Compound	Symmetry	Theory	Remark	Alloy formation enthalpy from the Fmm2 parent compounds K3NbO2S2 and K3NbO2Se2 [meV/atom]
monoclinic K3NbO2SeS	#8	HSE	doubtful: the cell and its end members may not have kept one structure	-0.430